First-principles data

Task: estimate the r²SCAN result for the vacancy–O complex (Va(Ta)–O(i)) in tantalum trialuminide (Al3Ta) (space group #139) (D022 structure).
Answer: relaxation volume (256-site supercell) -0.9 Å³, distance from the defect atom to the nearest Al atom 1.98 Å, distance from the O defect atom to the center of the vacant site 1.59 Å and Bader charge of the O defect atom -1.90 e

Q: What does harmonic transition-state theory on r2SCAN+rVV10//rev-vdW-DF2 give for the elementary step HCOOH* → HCOO* + H* on EtCp-covered Ir(211) (1.6 EtCp nm⁻²) (1.82 nm² cell) (remark: the same calculation in rev-vdW-DF2 missed its lab check on clean surfaces' barriers)?
A: The log10 of the forward rate constant in s⁻¹ (200 °C) is 13.0, the log10 of the forward rate constant in s⁻¹ (300 °C) is 13.0, the log10 of the forward rate constant in s⁻¹ (400 °C) is 13.1 and the log10 of the backward rate constant in s⁻¹ (300 °C, per site at unit coverages) is 0.8.